Computed values

| Formula | Symmetry | Case | Functional | Remark | Net spin on the atom (in its Voronoi cell) [electrons] |
|---|---|---|---|---|---|
| rutile SnO2 | - | Sn-site In paired with Sn-site In (InSn–InSn), charge -1, spin 1/2, about Cs symmetry, nucleus: Sn with 6 O at 2.03 to 2.07 Å, 4.68 Å from the atom with the most spin | HSE | - | -0.001 |
| hexagonal La2O3 | No. 164 | La-site Ge paired with an O self-interstitial (Ge_La–O_i), charge 0, spin 1/2, about C1 symmetry, nucleus: La with 7 O at 2.36 to 2.72 Å, 2.63 Å from the atom with the most spin | r2SCAN on HSE06 geometries | this charge is never the stable one | -0.003 |
| c-Si | - | substitutional In dopant paired with a substitutional Se dopant (InSi–SeSi), charge 0, spin 1/2, about C3v symmetry, nucleus: Si with 4 Si at 2.35 to 2.36 Å, 5.82 Å from the atom with the most spin, mean of 3 alike | DD-PBE0 on HSE06 geometries | probably depends on the cell's size | 0.004 |
| 4H-SiC | - | Si-site Mg paired with C-site P (MgSi–PC), 4H polytype, charge +1, spin 1, on the quasi-cubic site of C and the quasi-cubic site of Si, about Cs symmetry, nucleus: Si with 4 C at 1.85 to 1.88 Å, 1.85 Å from the atom with the most spin, mean of 2 alike, the higher in isotropic coupling's size of 2 such | PBEsol on HSE06 geometries | - | 0.008 |